* Mo₃S₈Se₂W₂ (space group P3m1, No. 156): r²SCAN+D4 conduction-band density of states effective mass 1.55 m_e, minimum energy separation to the next conduction band for states near the CBM 0.02 eV, electron effective mass in the lightest direction 0.45 m_e, energy separation to the next conduction band at the CBM 0.02 eV, hole density-of-states effective mass 1.36 m_e, smallest energy separation to the next band among states near the valence band maximum 0.03 eV